Computed values

| Formula | Symmetry | Case | Theory | Remark | Result |
|---|---|---|---|---|---|
| HfPd4In3 | I4/mmm | - | PBEsol | - | single-crystal elastic constant C33 181.0 GPa; single-crystal elastic constant C44 70.84 GPa; polycrystalline Poisson's ratio ν (Hill average) 0.358; polycrystalline longitudinal sound velocity 4.275 km s⁻¹; speed of sound (shear waves, polycrystal) 2.011 km s⁻¹; Debye temperature derived from elastic moduli 261.1 K |
| Ti-Mn-Ru-Sn compound TiMnRuSn | F$\bar{4}$3m | (110)-oriented surface, 6.5 Å slab | MVS | doubtful | average DOS within approximately ±0.2 eV of the Fermi level 0.626 states/eV per atom; spin polarization near the Fermi level -14.78 %; largest on-site spin moment 3.903 Bohr magnetons |
| Ca6S5 | C2/m | neutral S vacancy (site 3 of 3), 33-atom cell | DD-r2SCANH | - | calculated widest gap in the density of states around E$_F$ 1.991 eV; calculated E$_{LUMO}$ − E$_{HOMO}$ 1.008 eV |
| ordered Mg$_{0.5}$Zn$_{1.5}$La | P4/mmm | - | r²SCAN | - | lattice parameter along the a axis 3.524 Å; c-axis lattice parameter 11.25 Å; mass density 5.924 g/cm^3; average distance from each atom to its closest neighbor 3.061 Å; average distance d$_{avg}$ from Mg to the 8 nearest atoms 2.900 Å |